Calculated properties

According to DD-PBE0 on HSE06 geometries, Si on Al's site next to Si on Al's site in theta-Al2O3 (C2/m) (charge -1, spin 1/2, on the Al site with 4 O at a mean 1.77 Å and the Al site with 6 O at a mean 1.93 Å, about Cs symmetry, nucleus: O with 3 Al at 1.77 to 1.82 Å, 3.25 Å from the atom with the most spin) (remark: this charge is never the stable one) has a Fermi contact hyperfine coupling a_iso of ¹⁷O of -68.5 MHz, a ¹⁷O anisotropic hfi parameter (A∥ − a)/2 of -7.76 MHz, a C_Q(¹⁷O) of 3.57 MHz and a N↑ − N↓ in the atom's Voronoi cell of 0.056 electrons. At the PBEsol on HSE06 geometries level, Mg on Hf's site next to interstitial Cu in monoclinic HfO2 (P21/c) (charge +2, spin 1/2, about C1 symmetry, nucleus: O with 2 Hf at 2.12 to 2.17 Å and 1 Mg at 2.15 Å, with the most spin) shows a Fermi contact hyperfine coupling a_iso of ¹⁷O of -19.8 MHz, a ¹⁷O anisotropic hfi parameter (A∥ − a)/2 of -77.5 MHz, a C_Q(¹⁷O) of -8.74 MHz and a N↑ − N↓ in the atom's Voronoi cell of 0.522 electrons. At the r²SCAN on HSE06 geometries level, the Ca_Ga–Zr_Ga pair in β-Ga2O3 (charge +1, spin 1/2, on the Ga site with 6 O at a mean 2.00 Å and the Ga site with 6 O at a mean 2.00 Å, about C1 symmetry, nucleus: O with 3 Ga at 1.86 to 1.95 Å, 2.74 Å from the atom with the most spin) (remark: in a test radical the isotropic part was over 25% off the all-electron value) shows a Fermi contact hyperfine coupling a_iso of ¹⁷O of -10.5 MHz and a ¹⁷O anisotropic hfi parameter (A∥ − a)/2 of -10.7 MHz. At the PBEsol on HSE06 geometries level, the point defect Mo_Zr in baddeleyite (ZrO2) (charge -1, spin 3/2, about C1 symmetry, nucleus: O with 3 Zr at 2.13 to 2.26 Å and 1 Mo at 2.22 Å, 2.22 Å from the atom with the most spin) shows a Fermi contact hyperfine coupling a_iso of ¹⁷O of -3.28 MHz, a ¹⁷O anisotropic hfi parameter (A∥ − a)/2 of 1.38 MHz, a C_Q(¹⁷O) of -1.04 MHz and a N↑ − N↓ in the atom's Voronoi cell of 0.069 electrons.